We ran DFT (PBEsol) on the point defect Ge_Ga (site 2 of 2) in monoclinic InGa2AlAs4 (indium gallium aluminum arsenide) (space group Pm, monoclinic) (1 of 8 replaced) (remark: doubtful) and found that its substitution energy is 0.99 eV.
We ran TM on the point defect Au_Si (site 3 of 3) in beta′-Mg9Si5 (1 of 10 replaced) (remark: doubtful: it includes the strain energy of another functional's geometry) and found that its substitution energy is -0.26 eV.
When the (100) surface of tetragonal Ru2SrGeAs (space group I4mm, tetragonal) (4.2 Å thin film) is calculated with HSE06 hybrid DFT, the work function is 4.02 eV.
We ran DFT (PBEsol) on tetragonal TiZrGe2Te2 (space group P4mm, tetragonal) and found that its shear modulus (Hill average) is 66.84 GPa, its Young's modulus (Hill average) is 163.9 GPa, its elastic constant C11 is 166.7 GPa, its elastic constant C12 is 71.28 GPa, its elastic constant C13 is 67.26 GPa and its elastic constant C33 is 154.4 GPa.
When the point defect Sb_S (site 3 of 4) in monoclinic Pt4S4Se3Te (space group Pm, monoclinic) (1 of 8 replaced) is calculated with PET-OMat-S (machine-learned potential) (remark: doubtful: it includes the strain energy of another functional's geometry), the substitution energy is 0.22 eV.
When Ti substituting for Ta (next to 7 Al, 5 Cu, 1 Ta and 3 W) in Ta3WCu4Al4 (space group Cm) (1 in 9) is calculated with HSE06 hybrid DFT, the substitution energy is 0.13 eV.
We ran HSE06 hybrid DFT on the point defect Ag_Al⁰ in rhombohedral Ag4Al3 intermetallic (space group R3, rhombohedral) (Ag-rich environment, 28 atoms per supercell) (remark: doubtful: it includes the strain energy of another functional's geometry) and found that its defect formation energy is -0.39 eV.
We ran DFT (PBEsol) on the (101) surface of tetragonal MnTl2Cl2Br4 (space group I4/mmm, tetragonal) (17.1 Å thin film) and found that its largest spin moment on one atom is 2.791 μB.
We ran r2SCAN meta-GGA on a neutral Fe vacancy (site 2 of 3) in Li4NbFe3O12 (space group P2) (40-atom cell) (remark: not the ground state) and found that its net spin moment of the cell is 20 μB and its largest spin moment on one atom is 2.262 μB.
We ran DFT (PBEsol) on Pb substituting for Cu in YCuW2O8 (space group P2/c) (1 in 4) and found that its substitution energy is 0.14 eV.
We ran r2SCAN+rVV10 on monoclinic ZrTiSn2Te8 (zirconium titanium tin telluride) (space group Cm, monoclinic) and found that its volume is 31.3 Å³ per atom.
When HfTi3Au4 (space group Fmm2) is calculated with r2SCAN meta-GGA, the volume is 17.5 Å³ per atom.
We ran r2SCAN+rVV10 on the (100) surface of monoclinic CoCuAl intermetallic (space group P2_1/m, monoclinic) (11.5 Å thin film) (remark: doubtful: the cells may be in different spin or electronic states, so their differences needn't come from the stated change) and found that its work function is 4.42 eV.
We ran r2SCAN+SOC on the (110) surface of tetragonal NbRhAu intermetallic (space group I4mm, tetragonal) (4.7 Å thin film) and found that its surface energy is 1.59 J/m².
We ran DFT-LDA on the (100) surface of tetragonal CuZrSiP (space group P4/nmm, tetragonal) (3.6 Å thin film) and found that its work function is 4.83 eV.
When the (110) surface of chalcopyrite ZnSiSb2 (12.8 Å thin film) is calculated with optB88-vdW (remark: doubtful: it includes the strain energy of another functional's geometry), the surface energy is 0.64 J/m².